Al replacing Hf paired with an O vacancy in polar orthorhombic hafnium oxide in Pca21 (charge 0, spin 1/2, on the O site with 4 Hf at a mean 2.18 Å, about C1 symmetry, nucleus: Hf with 6 O at 2.03 to 2.22 Å, 3.5 Å from the atom with the most spin) was studied in PBEsol on HSE06 geometries (remark: hardly checked against measurements for such a metal; the electron may be partly the host's own; the orbital term is left out, and may be large; the isotropic part lacks core polarization), where its isotropic hyperfine coupling constant of ¹⁷⁷Hf equals 113 MHz and its ¹⁷⁷Hf dipolar HFC A_dip (A∥ = A_iso + 2A_dip) equals 11.6 MHz.